Crystal  Case  Method  Remark  Result
Cu(acac)2 adsorbed on Al-terminated θ-CuAl2(001) precovered with 21.9 Cu per nm²  1.83 nm² cell, acac: acetylacetonate  rev-vdW-DF2  the surface itself rearranges; the layer rearranges into a lower form than its reference; an adsorbed state may be short-lived; it may split as it lands; the layer is metastable  shortest bond from adsorbate Cu to surface Cu 2.41 Å; shortest bond from adsorbate O to surface Cu 1.99 Å; shortest bond from adsorbate C to surface Cu 2.14 Å; longest C-C bond length within the adsorbate 1.51 Å; longest Cu-O bond length within the adsorbate 2.11 Å; longest C-O bond length within the adsorbate 1.29 Å
Cu(CH₃) adsorbed on the Cu(111) surface  -  rev-vdW-DF2  -  shortest bond from adsorbate Cu to surface Cu 2.42 Å; Cu-C bond length within the adsorbate 1.92 Å; C-H bond length within the adsorbate 1.10 Å